First-principles data

Calculations on CsCl-type TaMo (110) with the study of adsorption in HSE06+D4 (starting from r2SCAN's structures) yield an adsorption energy of H by HSE06+D4 of -1.16 eV, an adsorption energy of N by HSE06+D4 of -2.25 eV and an adsorption energy of H less that of N by HSE06+D4 of 1.09 eV.

Calculations on KBa₃Cu₈S₈ (001) in Pm with the study of adsorption in HSE06+D4 (starting from r2SCAN's structures) yield an adsorption energy of H by HSE06+D4 of 0.62 eV, an adsorption energy of CH3 by HSE06+D4 of 1.40 eV and an adsorption energy of H less that of CH3 by HSE06+D4 of -0.78 eV.

With the study of adsorption in HSE06+D4 (starting from r2SCAN's structures), we obtain for FeCoSi₂ (100) in P2₁ an adsorption energy of H by HSE06+D4 of -0.69 eV.